Computed values

| crystal | space group | functional | lowest ω$_{opt}$(Γ) (< 0 if imaginary) [cm^-1] |
|---|---|---|---|
| WRuCoPt | Pmmm | DFT-r2SCAN | 67.58 |